According to r2SCAN, Lu2NiIrAl4 (Amm2, No. 38) has a lattice parameter along the a axis of 6.937 Å, a b of 4.071 Å, a unit-cell parameter c of 9.923 Å, a ρ_calc of 8.401 g/cc, an average nearest-neighbor distance of 2.551 Å and a minimum first-shell coordination distance d_min of Ni of 2.444 Å.
According to EAM (force field), TaW5Mo (Fmm2, No. 42) (remark: without LO-TO splitting) has an ω_max(Γ) of 254 cm⁻¹.
At the MGGAC level, K2AgMnBr6 (C2/m, No. 12) (spins ferromagnetic) shows a maximum local spin moment of 4.210 Bohr magnetons.
At the r2SCAN level, Ag2Sn (Cmcm) shows a B0 of 76 GPa.
At the PET-OMat-S (machine-learned potential) level, Ba2AlSiP (P21/m) (remark: without LO-TO splitting) shows an ω_max(Γ) of 438 cm⁻¹.
At the HSE06 level, Ca2Co3Au (R-3m, No. 166) shows a calculated VBM–CBM gap of 0.00 eV.
At the EAM (force field) level, Ag5PdAl (P1) (at 8 GPa) shows a cell volume per atom of 15.6 Å3/atom.
According to r2SCAN, chalcopyrite AuInS2 has a ρ_calc of 6.470 g/cc, an average nearest-neighbor distance of 2.498 Å, a lattice parameter along the a axis of 5.796 Å, a unit-cell parameter c of 11.49 Å and a ⟨d⟩ from the Au site to its 4 NNs of 2.512 Å.